Calculated properties

At the DD-r²SCANH with spin-orbit coupling level, SrZrO3 (space group R-3) shows a theoretical energy band gap of 7.52 eV.

At the r2SCAN meta-GGA level, CoNiAs (space group Amm2) shows a site magnetic moment (max.) of 1.39 μ_B, a magnetic polarization J of 0.00 T, a magnitude of the spin polarisation P at the Fermi energy of 0.00 % and an E(lowest non-FM order) − E(FM) of -96 meV per magnetic atom.

According to r²SCAN+U, La₂MgNiO₅ (space group P2₁/m) has a volume of 13.4 Å3/atom.

At the r2SCAN meta-GGA level, NdInVN₃ (space group P2₁/c) shows a heat of formation of -0.95 eV atom⁻¹.